- β-silicon nitride, iridium interstitial defect (Ir_i), charge -2, spin 1/2, about C3h symmetry, nucleus: Si with 4 N at 1.78 to 1.86 Å and 1 Ir at 2.45 Å, 2.45 Å from the atom with the most spin, mean of 3 alike: PBEsol on HSE06 geometries (remark: this charge is never the stable one) Voronoi atomic spin population ρ 0.034 electrons
- hafnium oxide (Pca2_1, No. 29), complex of a fluorine dopant on an oxygen site and a fluorine dopant on an oxygen site (FO–FO), charge -1, spin 1/2, on the O site with 3 Hf at a mean 2.10 Å and the O site with 4 Hf at a mean 2.18 Å, about C1 symmetry, nucleus: F with 3 Hf at 2.12 to 2.30 Å, 1 F at 2.24 Å and 2 O at 2.32 to 2.43 Å, part of the defect, 3.28 Å from the atom with the most spin: r2SCAN on HSE06 geometries (remark: this charge is never the stable one; the electron may be partly the host's own) Voronoi atomic spin population ρ 0.018 electrons
- silicon, complex of a substitutional gold impurity and a substitutional bismuth impurity (AuSi–BiSi), charge +1, spin 3/2, about C3v symmetry, nucleus: Si with 3 Si at 2.34 Å and 1 Au at 2.41 Å, 2.41 Å from the atom with the most spin, mean of 3 alike: HSE06 (remark: the ground state is unsure) Voronoi atomic spin population ρ 0.293 electrons, local s-channel spin population (PAW-sphere projection) 0.009 electrons, site-projected net spin of p character (PAW sphere) 0.110 electrons, N_d↑ − N_d↓ in the atom's PAW sphere 0.006 electrons
- 4H-silicon carbide (P6_3mc, No. 186), complex of a phosphorus dopant on a carbon site and a vanadium dopant on a silicon site, 4H polytype, charge +1, spin 1/2, on the quasi-cubic site of C and the quasi-cubic site of Si, about Cs symmetry, nucleus: Si with 4 C at 1.86 to 1.89 Å, 3.22 Å from the atom with the most spin, mean of 2 alike: DD-PBE0 on HSE06 geometries Voronoi atomic spin population ρ 0.004 electrons
- IGZO (P2/m, No. 10), complex of a magnesium dopant on a zinc site and a tungsten dopant on an indium site (MgZn–WIn), Ga and Zn ordered in rows, charge +2, spin 1/2, on the In site with 6 O at a mean 2.19 Å, about C1 symmetry, nucleus: W with 6 O at 1.92 to 2.04 Å, part of the defect and with the most spin: r2SCAN on HSE06 geometries (remark: sensitive to the k-mesh) Voronoi atomic spin population ρ 0.737 electrons
- germanium, complex of a substitutional antimony impurity and a single vacancy (SbGe–VGe), at the measured lattice, charge -2, spin 1/2, about Cs symmetry, nucleus: Ge with 4 Ge at 2.45 to 2.46 Å, 4.3 Å from the atom with the most spin, mean of 2 alike: DD-PBE0 on HSE06 geometries (remark: probably depends on the cell's size) Voronoi atomic spin population ρ 0.016 electrons
- m-zirconia, complex of an aluminum dopant on a zirconium site and a fluorine interstitial defect (Al_Zr–F_i), charge -1, spin 1/2, about C1 symmetry, nucleus: F with 3 Zr at 2.15 to 2.64 Å and 3 O at 2.40 to 2.44 Å, part of the defect, 2.4 Å from the atom with the most spin: r2SCAN on HSE06 geometries (remark: this charge is never the stable one) Voronoi atomic spin population ρ 0.000 electrons
- hafnon (hafnium silicate), complex of a fluorine dopant on an oxygen site and an yttrium dopant on a hafnium site (FO–YHf), charge +1, spin 1/2, about Cs symmetry, nucleus: Si with 4 O at 1.60 to 1.69 Å, 1.69 Å from the atom with the most spin: PBEsol on HSE06 geometries Voronoi atomic spin population ρ -0.007 electrons
- ordered Hf0.5Zr0.5O2 (Pc, No. 7), complex of a gallium dopant on a hafnium site and a lanthanum dopant on a hafnium site (GaHf–LaHf), polar orthorhombic phase, Hf and Zr in alternate (001) planes, charge -1, spin 1/2, about C1 symmetry, nucleus: Hf with 7 O at 2.07 to 2.19 Å, 2.13 Å from the atom with the most spin: DD-PBE0 on HSE06 geometries (remark: this charge is never the stable one) Voronoi atomic spin population ρ -0.007 electrons
- cubic Y2O3 (Ia-3), Bi on Y's site, charge -1, spin 1/2, on the Y site with 6 O at a mean 2.28 Å, about C3 symmetry, nucleus: Bi with 6 O at 2.37 to 2.61 Å, part of the defect and with the most spin: DD-PBE0 on HSE06 geometries (remark: this charge is never the stable one) Voronoi atomic spin population ρ 0.462 electrons
- gallium phosphide, complex of a magnesium dopant on a gallium site and a missing phosphorus atom (MgGa–VP), charge +1, spin 1/2, about C3v symmetry, nucleus: P with 3 Ga at 2.32 to 2.35 Å and 1 Mg at 2.46 Å, 4.65 Å from the atom with the most spin, mean of 3 alike: r2SCAN on HSE06 geometries (remark: this charge is never the stable one) Voronoi atomic spin population ρ 0.012 electrons
- rutile tin dioxide (P4_2/mnm, No. 136), complex of a nitrogen dopant on an oxygen site and a nitrogen dopant on an oxygen site (NO–NO), charge -1, spin 1/2, about Cs symmetry, nucleus: Sn with 1 N at 2.01 Å and 5 O at 2.09 to 2.10 Å, 3.57 Å from the atom with the most spin: DD-PBE0 on HSE06 geometries Voronoi atomic spin population ρ -0.001 electrons
- gallium arsenide, complex of a selenium dopant on an arsenic site and a missing gallium atom (SeAs–VGa), charge 0, spin 1, about Cs symmetry, nucleus: Se with 3 Ga at 2.47 to 2.48 Å, part of the defect, 3.89 Å from the atom with the most spin: PBEsol on HSE06 geometries (remark: the ground state is unsure) Voronoi atomic spin population ρ 0.022 electrons
- magnesium oxide, palladium dopant on a magnesium site (PdMg), charge 0, spin 1, about Oh symmetry, nucleus: Pd with 6 O at 2.20 Å, part of the defect and with the most spin: DD-PBE0 on HSE06 geometries Voronoi atomic spin population ρ 1.406 electrons
- A-lanthanum oxide, yttrium dopant on a lanthanum site (YLa), charge -1, spin 1/2, about Cs symmetry, nucleus: La with 7 O at 2.35 to 2.83 Å, 3.83 Å from the atom with the most spin, mean of 2 alike: HSE06 (remark: the defect's images may have set the spin's place) Voronoi atomic spin population ρ 0.071 electrons, site-projected net spin of p character (PAW sphere) 0.002 electrons, N_d↑ − N_d↓ in the atom's PAW sphere 0.030 electrons, f-orbital spin population in the atom's PAW sphere 0.009 electrons
- rutile titanium dioxide, technetium dopant on a titanium site (TcTi), charge -1, spin 1, about D2h symmetry, nucleus: Tc with 6 O at 2.00 to 2.05 Å, part of the defect and with the most spin: DD-PBE0 on HSE06 geometries Voronoi atomic spin population ρ 1.631 electrons
- wurtzite GaN (P63mc), Li on Ga's site next to Mn on Ga's site, charge 0, spin 1, about Cs symmetry, nucleus: Mn with 4 N at 1.71 to 1.84 Å, part of the defect and with the most spin: r2SCAN on HSE06 geometries Voronoi atomic spin population ρ 1.947 electrons
- α-quartz silica (P3_221, No. 154), complex of a carbon dopant on a silicon site and a sodium interstitial defect (C_Si–Na_i), charge 0, spin 1/2, about C1 symmetry, nucleus: Si with 4 O at 1.60 to 1.65 Å, 2.69 Å from the atom with the most spin: PBEsol on HSE06 geometries Voronoi atomic spin population ρ 0.005 electrons
- monoclinic gallium oxide, complex of an iron dopant on a gallium site and a germanium dopant on a gallium site (FeGa–GeGa), charge 0, spin 2, on the Ga site with 4 O at a mean 1.84 Å and the Ga site with 6 O at a mean 2.00 Å, about C1 symmetry, nucleus: Fe with 6 O at 2.00 to 2.20 Å, part of the defect and with the most spin: PBEsol on HSE06 geometries Voronoi atomic spin population ρ 3.674 electrons
- zinc-blende InP (F-43m), S on P's site next to a vacancy of P, charge +1, spin 1/2, about C1 symmetry, nucleus: In with 2 P at 2.63 to 2.71 Å and 2 In at 3.22 to 3.23 Å, 3.22 Å from the atom with the most spin: PBEsol on HSE06 geometries (remark: this charge is never the stable one) Voronoi atomic spin population ρ 0.142 electrons